* amorphous Si3N4 with 4.3 × 10¹⁴ F/cm² and 4.3 × 10¹⁴ NH/cm², reaction Ru(tmm)(CO)3 → Ru(tmm)(CO)2* + CO (Ru(tmm)(CO)3 = tricarbonyl(trimethylenemethane)ruthenium), 1.16 nm² cell: HSE06-D3(BJ)//r2SCAN+rVV10 (remark: not checked against measurements; its edge-sharing tetrahedra may be unusually reactive; one patch of a glass that a learned potential made; the slab has a lower form) reaction energy (from the separated reactants to the adsorbed products) 0.51 eV, reaction energy (from the separated reactants to the separated products) 0.72 eV, desorption energy of the gaseous product 0.21 eV
* hydrolytic cleavage of the Si–Cl bond in Si(OH)3-Cl in liquid water, 3 further explicit waters, in pure water, associative path: ωB97M-V/C-PCM//B3LYP-D4 (remark: this method missed its lab check; the change with temperature is unreliable) log10 of the Eyring rate per bond in s⁻¹ (80 °C, in pure water) 5.6, log10 of the Eyring rate per bond in s⁻¹ (160 °C, in pure water) 5.4